First-principles data

1. monoclinic CaB2C16 (Cm), without spin polarization: DFT (r2SCAN) formation enthalpy -0.07 eV/atom
2. MgScGaS4 (Pnma), no spin: DFT (r2SCAN) formation enthalpy -1.57 eV/atom